## Cd₅Se₄S [Imm2, No. 44]
r²SCAN+rVV10 results
κ_L along the highest-κ direction at 300 K (r2SCAN, BTE): 5.29 W m⁻¹ K⁻¹

## SrSc2S4 [Pnma]
r2SCAN results
κ_L along the highest-κ direction at 300 K (r2SCAN, BTE): 5.90 W m⁻¹ K⁻¹
lattice thermal conductivity enhancement on isotopic purification at 300 K (r2SCAN): 0.72 %

## GaAlN2 [P3m1]
r2SCAN results
κ_L along the highest-κ direction at 300 K (r2SCAN, BTE): 213.18 W m⁻¹ K⁻¹
lattice contribution to the thermal conductivity at 300 K (directional average, single isotope per element, r2SCAN + BTE): 199.78 W m⁻¹ K⁻¹
four-phonon (4ph) share of scattering among the phonons responsible for heat transport at 300 K from the Peierls–Boltzmann equation in r2SCAN: 2.7 %
mean free path above which phonons carry half of the heat at 300 K (Boltzmann transport, r²SCAN): 527.8 nm
κ_L along a at 300 K (BTE, r2SCAN): 213.18 W m⁻¹ K⁻¹
BTE-calculated b-direction phonon thermal conductivity κ_ph at 300 K in r2SCAN: 213.18 W m⁻¹ K⁻¹

## orthorhombic perovskite scandium aluminate
r2SCAN results
κ_L along the highest-κ direction at 300 K (r2SCAN, BTE): 12.66 W m⁻¹ K⁻¹
lattice thermal conductivity enhancement on isotopic purification at 300 K (r2SCAN): 0.26 %

## CuZn₂GaTe₄ [I4̄2m, No. 121]
r2SCAN results
κ_L along the highest-κ direction at 300 K (r2SCAN, BTE): 12.27 W m⁻¹ K⁻¹

## CdAl4As4Se [R3m]
r2SCAN results
κ_L along the highest-κ direction at 300 K (r2SCAN, BTE): 21.21 W m⁻¹ K⁻¹

## Tm2O2(CN2) [P-3m1]
r2SCAN results
κ_L along the highest-κ direction at 300 K (r2SCAN, BTE): 10.36 W m⁻¹ K⁻¹

## Sr2Ga2S5 [P-3m1]
r²SCAN+rVV10 results
κ_L along the highest-κ direction at 300 K (r2SCAN, BTE): 6.76 W m⁻¹ K⁻¹

## Rb₂TeSe₄ [C2/m, No. 12]
r²SCAN+rVV10 results
κ_L along the highest-κ direction at 300 K (r2SCAN, BTE): 1.41 W m⁻¹ K⁻¹

## SnSiTe2 [Pm]
r²SCAN+rVV10 results
κ_L along the highest-κ direction at 300 K (r2SCAN, BTE): 2.99 W m⁻¹ K⁻¹

## MgCdSe₂ [Pna2₁, No. 33], temperature: 300
r2SCAN results
κ_L along the highest-κ direction at 300 K (r2SCAN, BTE): 5.28 W m⁻¹ K⁻¹
lattice contribution to the thermal conductivity at 300 K (directional average, single isotope per element, r2SCAN + BTE): 4.92 W m⁻¹ K⁻¹
r2SCAN four-phonon scattering fraction for heat-carrying modes at 300 K: 16.8 %
mean free path above which phonons carry half of the heat at 300 K (Boltzmann transport, r²SCAN): 123.3 nm
κ_L along a at 300 K (BTE, r2SCAN): 4.53 W m⁻¹ K⁻¹
BTE-calculated b-direction phonon thermal conductivity κ_ph at 300 K in r2SCAN: 4.61 W m⁻¹ K⁻¹

## HfGeTe3 [Pnma]
r²SCAN+rVV10 results
κ_L along the highest-κ direction at 300 K (r2SCAN, BTE): 3.58 W m⁻¹ K⁻¹

## CuAlSnS₄ [P4₁22, No. 91], temperature: 300
r²SCAN+rVV10 results
κ_L along the highest-κ direction at 300 K (r2SCAN, BTE): 6.69 W m⁻¹ K⁻¹
lattice contribution to the thermal conductivity at 300 K (directional average, single isotope per element, r2SCAN + BTE): 6.24 W m⁻¹ K⁻¹
four-phonon (4ph) share of scattering among the phonons responsible for heat transport at 300 K from the Peierls–Boltzmann equation in r2SCAN: 5.2 %
mean free path above which phonons carry half of the heat at 300 K (Boltzmann transport, r²SCAN): 169.2 nm
κ_L along a at 300 K (BTE, r2SCAN): 5.95 W m⁻¹ K⁻¹
BTE-calculated b-direction phonon thermal conductivity κ_ph at 300 K in r2SCAN: 5.95 W m⁻¹ K⁻¹

## SrMgCl4 [I41/a]
r²SCAN+rVV10 results
κ_L along the highest-κ direction at 300 K (r2SCAN, BTE): 1.28 W m⁻¹ K⁻¹

## chalcopyrite MgSiP2 [I-42d], temperature: 300
r2SCAN results
κ_L along the highest-κ direction at 300 K (r2SCAN, BTE): 26.61 W m⁻¹ K⁻¹
lattice contribution to the thermal conductivity at 300 K (directional average, single isotope per element, r2SCAN + BTE): 27.04 W m⁻¹ K⁻¹
four-phonon (4ph) share of scattering among the phonons responsible for heat transport at 300 K from the Peierls–Boltzmann equation in r2SCAN: 6.5 %
mean free path above which phonons carry half of the heat at 300 K (Boltzmann transport, r²SCAN): 202.4 nm
κ_L along a at 300 K (BTE, r2SCAN): 26.61 W m⁻¹ K⁻¹
BTE-calculated b-direction phonon thermal conductivity κ_ph at 300 K in r2SCAN: 26.61 W m⁻¹ K⁻¹

## Hf3SnO8 [P2]
r2SCAN results
κ_L along the highest-κ direction at 300 K (r2SCAN, BTE): 13.12 W m⁻¹ K⁻¹

## La3Al5O12 [Ia-3d]
r2SCAN results
κ_L along the highest-κ direction at 300 K (r2SCAN, BTE): 7.97 W m⁻¹ K⁻¹

## MgHgSeS [P3m1, No. 156], temperature: 300
r2SCAN results
κ_L along the highest-κ direction at 300 K (r2SCAN, BTE): 2.60 W m⁻¹ K⁻¹
lattice contribution to the thermal conductivity at 300 K (directional average, single isotope per element, r2SCAN + BTE): 2.09 W m⁻¹ K⁻¹
four-phonon (4ph) share of scattering among the phonons responsible for heat transport at 300 K from the Peierls–Boltzmann equation in r2SCAN: 32.9 %
mean free path above which phonons carry half of the heat at 300 K (Boltzmann transport, r²SCAN): 8.7 nm
κ_L along a at 300 K (BTE, r2SCAN): 2.60 W m⁻¹ K⁻¹
BTE-calculated b-direction phonon thermal conductivity κ_ph at 300 K in r2SCAN: 2.60 W m⁻¹ K⁻¹

## Cs₂Ti₄O₉ (cesium tetratitanate) [C2/m, No. 12]
r2SCAN results
κ_L along the highest-κ direction at 300 K (r2SCAN, BTE): 4.13 W m⁻¹ K⁻¹

## Y2AgTe [R-3m], temperature: 300
r2SCAN results
remark: without scattering by electrons; metallic, and in good metals electrons carry most of the heat; the lattice part leaves out scattering by electrons, so may be too high
κ_L along the highest-κ direction at 300 K (r2SCAN, BTE): 4.15 W m⁻¹ K⁻¹
lattice contribution to the thermal conductivity at 300 K (directional average, single isotope per element, r2SCAN + BTE): 3.59 W m⁻¹ K⁻¹
κ_L along a at 300 K (BTE, r2SCAN): 3.30 W m⁻¹ K⁻¹
BTE-calculated b-direction phonon thermal conductivity κ_ph at 300 K in r2SCAN: 3.30 W m⁻¹ K⁻¹
phonon thermal conductivity along the c axis at 300 K from r2SCAN Boltzmann transport calculations: 4.15 W m⁻¹ K⁻¹

## MgCd2S3 [Cmc21]
r²SCAN+rVV10 results
κ_L along the highest-κ direction at 300 K (r2SCAN, BTE): 6.94 W m⁻¹ K⁻¹
increase in lattice thermal conductivity on isotopic purification at 300 K (dispersion-corrected r2SCAN): 2.26 %

## Ag₂InGaS₄ [I4̄, No. 82]
r²SCAN+rVV10 results
κ_L along the highest-κ direction at 300 K (r2SCAN, BTE): 0.72 W m⁻¹ K⁻¹

## CuAlTeSe [Cc, No. 9]
r2SCAN results
κ_L along the highest-κ direction at 300 K (r2SCAN, BTE): 7.15 W m⁻¹ K⁻¹

## Zn₂MoO₄(SeO₃) [P2₁, No. 4]
r2SCAN results
κ_L along the highest-κ direction at 300 K (r2SCAN, BTE): 1.42 W m⁻¹ K⁻¹